compound	space group	functional	remark	excess enthalpy over a mechanical mixture of I4/mmm TaGa3 and I4/mmm TaAg3 [meV/atom]
Ta2Ga3Ag3	P-4m2	rSCAN	doubtful: it includes the strain energy of another functional's geometry	144.1